Crystal & Space group & Theory & Result \\
\hline
Ta$_3$NbGa$_2$B$_2$ & P3m1 & r2SCAN & average Ta Bader charge 1.25 e; average Nb Bader charge 1.17 e; average Ga Bader charge -0.71 e; average B Bader charge -1.76 e \\
LaYGaSn & Amm2 & r2SCAN & average La Bader charge 1.29 e; average Y Bader charge 1.52 e; average Ga Bader charge -1.24 e; average Sn Bader charge -1.57 e \\
ScNi$_2$Zn$_3$ & P6/mmm & r2SCAN & average Sc Bader charge 1.61 e; average Ni Bader charge -0.61 e; average Zn Bader charge -0.13 e \\
LiFe$_2$P$_3$O$_{10}$ & P2$_1$/m & r2SCAN+U & average Li Bader charge 0.92 e; average Fe Bader charge 1.56 e; average P Bader charge 3.88 e; average O Bader charge -1.57 e \\
Ti$_4$MoAu$_3$ & P4/mmm & r2SCAN & average Ti Bader charge 1.33 e; average Mo Bader charge -1.09 e; average Au Bader charge -1.41 e \\
Zn$_2$KCl$_5$ & P2$_1$/m & r2SCAN+rVV10 & average K Bader charge 0.88 e; average Zn Bader charge 1.18 e; average Cl Bader charge -0.65 e \\
Cs2Zn2O3 & C2/m & r2SCAN & average Cs Bader charge 0.80 e; average Zn Bader charge 1.20 e; average O Bader charge -1.34 e \\
Pd$_6$Ag$_2$P & Fm$\bar{3}$m & r2SCAN & average Pd Bader charge -0.13 e; average Ag Bader charge 0.17 e; average P Bader charge 0.45 e \\
La$_3$Ni$_3$In$_8$ & C2/m & r2SCAN & average La Bader charge 1.35 e; average Ni Bader charge -0.60 e; average In Bader charge -0.28 e \\
TlFe$_2$S$_2$ & Cmcm & r2SCAN & average Tl Bader charge 0.63 e; average Fe Bader charge 0.76 e; average S Bader charge -1.08 e \\
Sr$_2$Zn$_3$In$_4$Sn & P$\bar{4}$m2 & r2SCAN & average Sr Bader charge 1.39 e; average Zn Bader charge -0.35 e; average In Bader charge -0.34 e; average Sn Bader charge -0.38 e \\
ullmannite-type PdSbTe & - & r2SCAN & average Pd Bader charge -0.33 e; average Sb Bader charge 0.47 e; average Te Bader charge -0.14 e \\
Rb$_3$CuSe$_2$ & R$\bar{3}$c & r2SCAN+rVV10 & average Rb Bader charge 0.78 e; average Cu Bader charge 0.08 e; average Se Bader charge -1.21 e \\
Ca$_4$Pd$_2$Pt & R$\bar{3}$m & r2SCAN & average Ca Bader charge 1.31 e; average Pd Bader charge -1.77 e; average Pt Bader charge -1.69 e \\
Ba$_2$TiS$_4$ & P2$_1$/m & r2SCAN+rVV10 & average Ba Bader charge 1.51 e; average Ti Bader charge 1.76 e; average S Bader charge -1.19 e \\
Bi$_3$Al$_5$O$_{12}$ & Ia$\bar{3}$d & r2SCAN & average Bi Bader charge 1.99 e; average Al Bader charge 2.57 e; average O Bader charge -1.57 e \\
KScUSe$_5$ & Cmcm & r2SCAN+rVV10 & average K Bader charge 0.82 e; average Sc Bader charge 1.80 e; average U Bader charge 1.94 e; average Se Bader charge -0.91 e \\
KSr$_2$YI$_8$ & P2/m & r2SCAN+rVV10 & average K Bader charge 0.82 e; average Sr Bader charge 1.56 e; average Y Bader charge 2.00 e; average I Bader charge -0.74 e \\
MnV$_3$O$_9$ & C2/c & r2SCAN+U & average Mn Bader charge 1.96 e; average V Bader charge 2.32 e; average O Bader charge -0.99 e \\
C$_{18}$H$_{18}$O$_2$ & P$\bar{1}$ & r2SCAN+rVV10 & average C Bader charge 0.09 e; average H Bader charge 0.05 e; average O Bader charge -1.20 e \\
SbH$_2$Cl$_6$ & C2/c & r2SCAN+rVV10 & average Sb Bader charge 1.93 e; average H Bader charge 0.35 e; average Cl Bader charge -0.44 e \\
TaNb$_6$Mo$_5$ & Cmmm & r2SCAN & average Ta Bader charge 0.00 e; average Nb Bader charge 0.49 e; average Mo Bader charge -0.59 e \\
CaMn$_3$V$_4$O$_{12}$ & C2/m & r2SCAN+U & average Ca Bader charge 1.62 e; average Mn Bader charge 1.74 e; average V Bader charge 2.08 e; average O Bader charge -1.26 e \\
NiRh$_4$Ga$_3$ & R$\bar{3}$m & r2SCAN & average Ni Bader charge 0.28 e; average Rh Bader charge -0.57 e; average Ga Bader charge 0.67 e \\